At the PBE level, YLuSe2F2 [R-3m, rhombohedral] (-0.8% equibiaxial strain in (0001)) shows a volume per atom of 20.7 A^3/atom.